Computed values

crystal & system & method & remark & IR band intensity per simulation cell (electric field along the surface normal) [km/mol] \\
\hline
low-cristobalite SiO$_{2}$(101) (single-silanol coverage: 4.9 nm⁻²) & band of the O-H stretch of OH bonded to Si (one mode per cell) at the reacting site after the step Mg-O-H* + HfCl4 → Mg-O-HfCl3* + HCl (earlier: MgCp2 binds at O-H and loses Cp as CpH, then H2O replaces the grafted group's Cp with OH, releasing CpH), 1.6 nm² cell & r2SCAN+rVV10 & not checked against measurements; the product may have lower forms & 42 \\